1. Y3RhIr2 in Cmmm: r2SCAN computed VBM–CBM gap 0.0 eV
2. ordered LaSe<sub>0.25</sub>S<sub>0.75</sub> in Cmmm: r2SCAN+rVV10 computed VBM–CBM gap 0.0 eV
3. ZnAu2SiTe4 in I-42m: HSE06 computed VBM–CBM gap 0.2 eV
4. NiMnO<sub>2</sub>F<sub>2</sub> in P2/c: GW (G0W0@r2SCAN) computed VBM–CBM gap 3.0 eV
5. C5H12Cl2N4OZn in P-1: HSE06 computed VBM–CBM gap 5.8 eV
6. Mg<sub>5</sub>ScS<sub>6</sub> in C2/m: r2SCAN computed VBM–CBM gap 0.0 eV
7. C<sub>14</sub>H<sub>32</sub>Cl<sub>8</sub>Fe<sub>2</sub>N<sub>4</sub>O<sub>6</sub> in P-1: HSE06 computed VBM–CBM gap 3.4 eV
8. Ba<sub>2</sub>HfTiS<sub>6</sub> in R-3m: HSE06 computed VBM–CBM gap 0.7 eV